VRuPtAu (space group Pmmm); GGA-PBEsol (remark: doubtful: the cell and its end members may not have kept one structure); formation energy referenced to the P4/mmm phases of VRuPt2 and VRuAu2: 46.56 meV per atom